Computed values

compound	space group	theory	remark	mixing enthalpy with respect to R3m GaAlSb2 and R3m GaAlP2 [meV/atom]
GaAlSbP	Pm	PBEsol+D3(BJ)	doubtful: it includes the strain energy of another functional's geometry	61.46